[RPBE on rescaled r²SCAN geometries] titanium monosilicide (Pnma), migration of the O interstitial (remark: not checked against measurements): migration barrier for diffusion along [010] (without zero-point energy) = 0.62 eV, migration barrier for diffusion along [010] (with zero-point energy from r2SCAN) = 0.60 eV